transition-state theory on ωB97M-V//r2SCAN+rVV10 gives trimethylaluminium adsorbed on amorphous Si3N4 with 4.3 NH2 and 4.3 NH per nm² (1.16 nm² cell) (remark: not checked against measurements; one patch of a glass that a learned potential made; the slab has a lower form) an Arrhenius activation energy for molecular desorption (250 °C) of 1.54 eV, a log10 of the rate constant for non-dissociative desorption in s⁻¹ at 150 °C of 0.6, a log10 of the rate constant for non-dissociative desorption in s⁻¹ at 250 °C of 4.1, a log10 of the rate constant for non-dissociative desorption in s⁻¹ at 350 °C of 6.5 and a log10 of the rate constant for non-dissociative desorption in s⁻¹ at 450 °C of 8.2.
rev-vdW-DF2 gives SiCl overlayer on δ-Ni2Si(100) with Ni termination (Miller indices for b < a < c) (1.05 nm² cell) (remark: the surface itself rearranges; at best metastable in rev-vdW-DF2) an eΦ at an adsorbate coverage of 12.4 per nm² of 5.53 eV and a mean net charge per adsorbate from Bader analysis, coverage 12.4 per nm² of 0.22 e.